Within r²SCAN, an In atom (bonded to 5 O; 3.28 Å from the defect) at an O vacancy (charge +2; the missing O was bonded to 4 In; nearest metals In at 2.3 Å, In at 2.3 Å, In at 2.6 Å, In at 2.6 Å and In at 3.3 Å) in In-Ga-Zn oxide (amorphous, 4:2:3 metal atomic ratio) (remark: not checked against measurements; a learned potential made the glass; without the cell's charged background, about 0.2 eV higher per unit of positive charge; with the core hole its sign may differ) is found to have an initial-state In 1s binding-energy shift (relative to its element's mean in the defect-free film) of 0.08 eV and an initial-state In 1s binding-energy shift (relative to the same atom without the defect) of 0.17 eV.
the isolated neutral Y–Cd diatomic system (lowest electronic state found, relative to the separated-atom limit) was studied in scalar-relativistic CCSD(T) (remark: not checked against measurements), where its interaction energy (3 Å apart) equals -0.057 eV.
fluorine interstitial (F_i) in amorphous InGaZnO$_{4}$ (-1 charge state, F as fluoride coordinated to one Ga (1.93 Å) and two Zn (2.01, 2.29 Å)) was studied in r²SCAN (remark: a learned potential made the glass), where its highest harmonic wavenumber of the defect's atoms, with the host held equals 415 cm-1 and its Bader charge of that F equals -0.80 e.
Within r²SCAN, a Zn atom (bonded to 4 O at 1.94 to 2.02 Å) in In-Ga-Zn oxide (amorphous, 1:1:4 metal atomic ratio) (defect-free quenched configuration #1) (remark: such values missed their lab check; a learned potential made the glass) is found to have a quadrupole coupling C_Q of ⁶⁷Zn of 23.1 MHz and a field-gradient asymmetry η of 0.79.
the splitting of Si(OH)$_{3}$-OH at its Si-O bond by HF with water as the solvent (3 additional explicit H₂O, etchant at 1 mol L⁻¹, associative reaction path) was studied in DLPNO-CCSD(T)/CBS//B3LYP-D4 plus ωB97M-V/SMD solvation (remark: this method missed its lab check; in ωB97M-V/SMD it lies below a neighboring minimum, so is no barrier from that side), where its Gibbs energy of the second transition state relative to the separated reactants (H transfer, 25 °C) equals 35.0 kJ/mol.
A Ga atom (bonded to 4 O; 3.47 Å from the defect) at interstitial H (charge +1; as a hydroxyl; nearest metals In at 2.7 Å, In at 2.7 Å, In at 2.9 Å, Ga at 2.9 Å and In at 3.0 Å) in amorphous In-Ga-O with In:Ga = 1:1 was studied in r²SCAN (remark: such values missed their lab check; a learned potential made the glass), where its quadrupole coupling C_Q of ⁷¹Ga equals -14.1 MHz and its field-gradient asymmetry η equals 0.30.
The band of the rock of CH3 bonded to N (the 3rd highest in wavenumber of 3 such; 4 modes per cell) at the reacting site before the step O-H* + O-Hf(C5H5)(NMe2)2* → (O)2Hf(C5H5)(NMe2)* + HNMe2 (earlier: HfCp(NMe2)3 binds at O-H and loses NMe2 as HNMe2) on amorphous SiO$_{2}$ surface carrying 4.1 × 10¹⁴ OH/cm² (simulation cell of 1.5 nm²) was studied in r2SCAN+rVV10 (remark: not checked against measurements; one small patch, and a learned potential made the glass), where its infrared intensity (per cell, field normal to the surface) equals 5.9 km/mol.
the rearranged, fluorinated ($\bar{1}$11) surface of monoclinic ZrO$_{2}$ with fluorine on it, after adsorbing 0.8 molecules of HF per square nanometer (cell area 1.33 nm²) was studied in HSE06//r2SCAN+rVV10 (remark: a rebuilt layer, which a real surface needn't reach), where its shift of the vacuum level from the unmodified surface (against the potential deep in the slab) equals 0.05 eV.
Within RPBE, interstitial Ni in Ni5Al3 [Cmmm] (with the a axis shorter than b) (remark: the same calculation in r2SCAN missed its lab check on diffusion in compounds) is found to have an activation energy of diffusion, formation plus migration (along c, stoichiometric crystal at 300 °C) of 3.76 eV.
Tricarbonyl(trimethylenemethane)ruthenium adsorbed on a full inhibitor layer of 3-hexyne (bound by hexyne + H* → C6H11*; 2.7 per nm²), less one molecule per cell, on model native oxide of Mo: a-MoO$_{3}$, 4.1 OH nm⁻² (supercell area of 1.46 nm²) was studied in transition-state theory on rev-vdW-DF2//r2SCAN+rVV10 (remark: not checked against measurements; one patch of a glass that a learned potential made; with estimated vibrations), where its Arrhenius activation energy of molecular desorption (250 °C) equals 0.60 eV, its log10 of the rate constant of molecular desorption in s⁻¹ (150 °C) equals 10.4, its log10 of the rate constant of molecular desorption in s⁻¹ (250 °C) equals 11.8 and its log10 of the rate constant of molecular desorption in s⁻¹ (350 °C) equals 12.7.
Within ωB97M-V/C-PCM//B3LYP-D4, the reaction in water from reactants H$_{3}$PO$_{4}$ and SiF$_{2}$(OH)$_{2}$ to products H$_{2}$O and SiF$_{2}$(OH)(OP(O)(OH)$_{2}$) (non-ionized species at 1 mol·L⁻¹ in pure water, solvent not modeled explicitly) (remark: checked against only a few measurements) is found to have a Gibbs energy of reaction at 25 °C of 22.7 kJ/mol.
Within ωB97M-V/C-PCM//B3LYP-D4, germanium-silicon bond oxidation by an aqueous etchant of H$_{2}$O$_{2}$ plus HCl in the GeH$_{2}$(SiH$_{3}$)-SiH$_{3}$ cluster used to model SiGe (concerted oxidation pathway, 3 extra explicit waters, 1 mol L⁻¹ pre-associated etchant) (remark: this method missed its lab check; the change with temperature is unreliable; ωB97M-V's barriers for Ge and SiGe are far above those from measured etch rates) is found to have a log10 of the Eyring rate per bond in s⁻¹ (80 °C, 1 mol/L of preassociated etchant) of -9.9.
the isolated neutral V–Hf diatomic system (sign convention: + for a positive Hf end, state: lowest found) was studied in scalar-relativistic r2SCAN, where its dipole moment (0.3 Å apart) equals 1.55 D, its dipole moment (0.35 Å apart) equals 2.72 D, its dipole moment (0.4 Å apart) equals 2.01 D, its dipole moment (0.45 Å apart) equals 0.45 D, its dipole moment (0.5 Å apart) equals -1.16 D and its dipole moment (0.6 Å apart) equals -2.42 D.
a free-standing Hf$_{0.5}$Zr$_{0.5}$O$_{2}$ slab (parent phase: monoclinic P21/c, orientation: ($\bar{1}$11), cation layers: 6) (Hf and Zr in alternate planes, bare, doped with 1 La for Hf and 1 interstitial H per 44 Å² cell, dopants in the outermost cation layer) was studied in r2SCAN+rVV10 (remark: not checked against measurements), where its mean effective coordination number of La equals 5.9, its mean bond length of La equals 2.387 Å, its mean Bader charge of La equals 2.16 e, its shortest distance from La to H equals 3.38 Å and its mean change in the bond vectors far from the dopants equals 0.01 Å.
benzene adsorbed on Ru(0001), with a quarter layer of O in hcp hollows (2×2) (undissociated, 0.99 molecules/nm²) was studied in r2SCAN+rVV10, where its deformation energy of the surface equals 1.40 eV, its deformation energy of the adsorbate equals 0.71 eV, its interaction energy of the deformed adsorbate and surface equals -3.27 eV and its nonlocal dispersion term of the adsorption energy equals -0.74 eV.
the aqueous cleavage of the Si-Si bond of SiH(OH)-SiH2 in the ring SiH(OH)(SiH2)4 (a cluster model of amorphous silicon) by HF (3 additional explicit H₂O, etchant at 1 mol L⁻¹, associative reaction path) was studied in ωB97M-V/SMD//B3LYP-D4 (remark: this method missed its lab check), where its electronic energy of the product complex relative to the separated reactants equals -147.8 kJ/mol.
An O atom (bonded to 1 In and 2 Ga; 3.84 Å from the defect) at interstitial H (charge -1; as a hydroxyl; nearest metals Ga at 2.4 Å, In at 2.5 Å, Ga at 3.0 Å, In at 3.3 Å and Ga at 3.3 Å) in In-Ga-Zn oxide (amorphous, 1:2:1 metal atomic ratio) was studied in r²SCAN (remark: such values missed their lab check; a learned potential made the glass; metals trap two of the electrons, and in HSE06 such forms are almost never as stable as charge +1; includes a lasting rearrangement of the glass), where its quadrupole coupling C_Q of ¹⁷O equals 4.72 MHz and its field-gradient asymmetry η equals 0.27.
The reaction Al-N + H2 → Al-H + H-N of one molecule with one Al-N bond in amorphous AlN (at one 2.09 Å bond picked for a low transition state, with the attacked Al bonded to 4 N, and the leaving N to 4 Al at angles of 107°, 107° and 130° to the bond) was studied in PBE0-D3(BJ) on r2SCAN+rVV10 geometries (remark: a learned potential made the glass), where its computed gap of the cell at Γ (before the molecule comes) equals 4.45 eV.
A tin substitutional on phosphorus (Sn$_{\mathrm{P}}$) in zinc blende AlP [F$\bar{4}$3m] was studied in DD-RSH-CAM (remark: this method missed its lab check on levels), where its zero phonon line (hole capture at charge -1) equals 1.37 eV, its relaxation energy (hole capture at charge -1) equals 0.31 eV, its mean phonon energy (hole capture at charge -1) equals 43 meV, its lower bound on the Huang Rhys factor (hole capture at charge -1) equals 7.0, its classical barrier to nonradiative capture (hole capture at charge -1) equals 0.93 eV and its emission peak if radiative (hole capture at charge -1) equals 1.07 eV.
Within ωB97M-V//r2SCAN+rVV10, Hf(OEt)4 adsorbed on Si(100)-(2×1), with one Cl on each dimer atom (coverage 0.42 per nm², reacted: HfC8H20O4Cl2 (with Cl2 from the surface, on Si)) (remark: not checked against measurements; counts from the monomer, though the vapour can be largely dimers; other products may be lower) is found to have a reactive adsorption energy from the gas (negative if exothermic) of -1.77 eV.
Within LAK + Boltzmann transport with a constant mean free path, AlB2-type ScB$_{2}$ [P6/mmm] (r²SCAN geometry) (remark: the same calculation in r2SCAN missed its lab check; a component's sign depends on the scattering that is assumed) is found to have an ordinary weak-field Hall coefficient at 295 K (negative if electron-like) (field along a) of 0.352 ×10⁻¹⁰ m³/C, an ordinary weak-field Hall coefficient at 295 K (negative if electron-like) (field along c) of -0.671 ×10⁻¹⁰ m³/C and an ordinary weak-field Hall coefficient at 295 K (negative if electron-like) (averaged over directions) of 0.011 ×10⁻¹⁰ m³/C.
an O vacancy in an W(110)/monoclinic HfO$_{2}$(010)/W(110) stack with 5.6 more O per nm² (within the monoclinic HfO$_{2}$ layer, d = 3.9 Å from the electrode's outermost plane, interface 1, 3 Hf neighbours, 9.4×10¹³ cm^-2) was studied in HSE (remark: one site in one model; includes a wider rearrangement of the stack; not checked against measurements), where its formation energy at the electrode's Fermi level (against O2 molecules) equals 5.59 eV, its scavenging energy to move this site's O into the electrode (negative if favourable) (between the electrode's inner atoms) equals 6.15 eV and its energy to move this site's O to the nearer interface (negative if favourable) equals 1.81 eV.
Within GGA-PBEsol, Hf-substituted wurtzite Al$_{0.75}$Sc$_{0.25}$N (cation-site fraction 12.5%) with compensating cation vacancies (cation-site fraction 4.17%) (unstressed, disorder represented by a single Al$_{28}$Sc$_{12}$Hf$_{6}$N$_{48}$ quasirandom cell) is found to have a longitudinal sound speed along c at open circuit of 7.21 km/s.
Within r²SCAN, Ti at the coincidence interface between Ru(0001) and β-Si$_{3}$N$_{4}$(0001) (site of lowest segregation energy, one solute atom per 1.58 nm², near-coincidence match of 25:3 surface cells, in-plane rotation 30°, misfit accommodated by straining Si$_{3}$N$_{4}$ 2.6% and 2.6%) (remark: an idealized interface, with no sites tried inside the Si3N4) is found to have a shortest Ti-N distance from the solute of 2.00 Å, a shortest Ti-Ru distance from the solute of 2.62 Å, a Bader charge of the Ti solute of 1.57 e and a Voronoi volume of the Ti solute of 15.0 Å³.
the anatase polymorph of TiO$_{2}$ with 1 In and 1 V incorporated substitutionally at Ti sites for every 8 formula units (lowest arrangement found, stress-free, space group Cmm2, the ideal anatase cell's axes a ≤ b) was studied in GGA-PBEsol (remark: not checked against measurements), where its lattice constant a equals 3.692 Å, its lattice constant b equals 3.800 Å, its lattice constant c equals 10.129 Å and its volume per formula unit equals 35.53 Å³.
Within ωB97M-V//ωB97X-D3(BJ), gaseous Te(NMe2) (name: (dimethylamido)tellurium) (remark: spin-contaminated) is found to have a change in the cation's energy on relaxing from the neutral's geometry of -0.06 eV.
Within r²SCAN, an O vacancy with added H near the interface of amorphous SiO2 on amorphous InGaZnO4 (model 2) (1.2 Å into the amorphous InGaZnO4 from interface 1) (remark: one site in one model; the defect moves or rebonds away from this site; a nearby site is lower; a lower structure may be missing; the passivant doesn't stay bonded at the defect; an unsure charge correction; its depth differs with its charge; not checked against measurements) is found to have a binding energy (positive if bound) relative to interstitial H 5.0 Å into the amorphous InGaZnO4 (Fermi level at the VBM of amorphous InGaZnO4) of 1.61 eV and a binding energy (positive if bound) relative to interstitial H 5.0 Å into the amorphous InGaZnO4 (Fermi level at the CBM of amorphous InGaZnO4) of 1.61 eV.
Within RPBE on r2SCAN geometries, Ti substituting for Ta in amorphous Cu$_{50}$Ta$_{50}$ (mean across local environments, one per site) (remark: not checked against measurements; a learned potential made the glass; only 2 sites gave a value; sites were chosen for an easy hop of the host's atom) is found to have a binding energy to a neighbouring Ta vacancy (positive if they attract) of 0.12 eV and a barrier to hop into a neighbouring Ta vacancy of 0.20 eV.
tetragonal (P42/nmc) ZrO$_{2}$ co-doped with 6.25 at.% La and 3.12 at.% W (cation basis) (unstressed, disorder represented by a single Zr$_{29}$La$_{2}$WO$_{64}$ quasirandom cell) was studied in r²SCAN (remark: the same calculation in r2SCAN+rVV10 missed its lab check), where its mean static permittivity (at fixed strain) equals 46.1, its lowest principal static permittivity (at fixed strain) equals 20.8, its middle principal static permittivity (at fixed strain) equals 57.9 and its highest principal static permittivity (at fixed strain) equals 59.4.
An In atom (bonded to 5 O; 3.32 Å from the defect) at interstitial H (charge +1; as a hydroxyl; nearest metals In at 2.5 Å, In at 2.6 Å, In at 2.9 Å, In at 3.1 Å and In at 3.3 Å) in non-crystalline In$_{2}$O$_{3}$ was studied in r²SCAN (remark: not checked against measurements; a learned potential made the glass; the structure isn't a minimum in HSE06; without the cell's charged background, about 0.2 eV higher per unit of positive charge; with the core hole its sign may differ), where its initial-state In 1s binding-energy shift (relative to its element's mean in the defect-free film) equals 0.30 eV and its initial-state In 1s binding-energy shift (relative to the same atom without the defect) equals 0.16 eV.
One Xe atom in carbon-doped oxide (SiCOH) with two CH3 for every three Si (amorphous Si$_{27}$C$_{18}$O$_{45}$H$_{54}$ model) (bottleneck of one cell, d(center–nearest atom) = 1.74 Å in the unperturbed host, guest–host d$_{min}$ = 2.88 Å for Xe···H) was studied in PBE0-D3(BJ) on r2SCAN+rVV10 geometries (remark: not checked against measurements; the glass is a bond-switching model; the top is approximate, as no saddle converged), where its barrier to permeation (highest point of the easiest path through the glass, relative to the free gas) equals 0.14 eV and its barrier to diffusion (highest point of the easiest path through the glass, relative to the lowest site) equals 0.47 eV.
Within r2SCAN ΔSCF, an N atom (bonded to 5 Ti at 2.03 to 2.13 Å; 3.5 Å from the defect's centre; in the electrode's outer plane against the amorphous HfO2) at Si on Hf's site (3.4 Å into the amorphous HfO2 from the electrode's outer plane) in a stack of metal-insulator-metal stack of amorphous HfO$_{2}$ and amorphous SiO$_{2}$ with TiN(001) electrodes (oxygen excess of 1.7 nm⁻²) (remark: atoms' shifts narrowly missed their lab check; one small model of the interface; includes a wider rearrangement of the stack) is found to have a core-level N 1s binding-energy shift (relative to the same atom without the defect) of -0.25 eV.